Calculated properties

Crystal & Space group & Functional & Remark & Result \\
\hline
Be2HgZnTe4 & Pmm2 & N12 & doubtful & reciprocal of the direction-averaged inverse hole effective mass 0.244 m_e \\
LuSnSbO6 & P312 & r2SCAN+D3(BJ) & doubtful & reciprocal of the direction-averaged inverse hole effective mass 2.927 m_e \\
orthorhombic BiYO$_{2}$Se & No. 63 & LDA & - & reciprocal of the direction-averaged inverse hole effective mass 0.584 m_e; frequency of the highest optical mode at Γ in the computed cell 571.5 cm-1 \\
rhombohedral InLuB$_{2}$O$_{6}$ & No. 148 & r²SCAN & - & reciprocal of the direction-averaged inverse hole effective mass 1.520 m_e; Voigt–Reuss–Hill shear modulus 72.73 GPa; modulus of elasticity (Hill average) 190.3 GPa; frequency of the highest optical mode at Γ in the computed cell 1227 cm-1; ΔE$_{mix}$ vs. R$\bar{3}$c LuBO$_{3}$ and R$\bar{3}$c InBO$_{3}$ -0.252 meV atom⁻¹; VRH Poisson's ratio 0.308 \\